Calculated properties

| Compound | Symmetry | System | Theory | Electron affinity [eV] |
|---|---|---|---|---|
| monoclinic ordered Mg<sub>0.2</sub>Cd<sub>0.8</sub>Se<sub>0.4</sub>Te<sub>0.6</sub>(010) surface | #8 | film thickness 6.7 Å | PBEsol+D3(BJ) | 3.61 |
| hexagonal ordered CaZnSi<sub>0.5</sub>Ge<sub>0.5</sub>(11-20) surface | #187 | film thickness 8.4 Å | DFT (LDA) | 3.59 |
| trigonal CoIrLaO<sub>6</sub>(11-20) surface | #149 | film thickness 5.0 Å | r²SCAN+rVV10 | 5.36 |
| orthorhombic CdRb<sub>2</sub>O<sub>2</sub>(001) surface | #60 | film thickness 9.4 Å | DFT-r2SCAN | 1.62 |
| LiPoO2Br | P21/m | (010) surface, 4.1 Å film | HSEsol | 3.67 |
| tetragonal Cu<sub>2</sub>MgGeSe<sub>4</sub>(100) surface | #121 | film thickness 14.3 Å | DFT-PBEsol | 5.05 |
| AgCsCl<sub>2</sub> | - | slab model of the (001) surface, approx. thickness 11 Å, Au instead of the outermost Ag | DFT-PBEsol | 3.70 |
| NiBi2F8 | - | sheet | BEEF-vdW | 6.38 |
| tetragonal TlKCl<sub>4</sub>(101) surface | #88 | film thickness 12.6 Å | DFT-r2SCAN | 4.36 |
| monoclinic Mg<sub>2</sub>Si<sub>3</sub>O<sub>8</sub>(110) surface | #12 | film thickness 14.2 Å | rSCAN | 2.63 |
| rhombohedral OsBaF<sub>6</sub>(11-20) surface | #148 | film thickness 3.7 Å | DFT-HSE06 | 4.05 |
| BaYAgSe3 | Cmcm | (110) surface, 4.0 Å film | DFT-HSE06 | 3.10 |
| trigonal ordered Sn<sub>0.5</sub>Si<sub>1.5</sub>GeC(11-20) surface | #156 | film thickness 3.6 Å | DFT-r2SCAN | 3.97 |
| ZrTeS4 | P2/m | sheet, 1 layer | rVV10 | 4.98 |
| trigonal PtSnHfS<sub>6</sub> | #149 | 2D form, 4 monolayers | optB88-vdW | 5.18 |
| orthorhombic ordered In<sub>0.8</sub>Ga<sub>0.2</sub>N(100) surface | #44 | film thickness 3.4 Å | DFT-HSE06 | 3.72 |